Calculated properties

[r2SCAN+rVV10] bare W(110), surface W atom (bonded to 10 W, and to Cl and B of the adsorbate; 0.1 Å above the adsorbate-free surface's top heavy atom; one of 3 alike) beside intact adsorbed BCl3, coverage 0.88 per nm² (remark: at best metastable, as a reacted form is lower): min. W-W bond distance = 2.73 Å, maximum bond distance r_max(W–W) = 3.23 Å, d(W–Cl_ads) = 2.54 Å, d(W–B_ads) = 2.60 Å